First-principles data

## amorphous InGaZnO4 (quenching rate = 270 K/ps) containing one interstitial O2 molecule, void-adjacent site whose q = 0 configuration is triplet O2 with neither O metal-bound
HISS results
remark: a learned potential made the glass; not checked against measurements, and a related check on crystals missed; one site in one model; includes a lasting rearrangement of the glass
(0/2-) CTL below the CBM: 1.33 eV
(0/1-) CTL below the CBM: 1.28 eV
(1-/2-) CTL below the CBM: 1.39 eV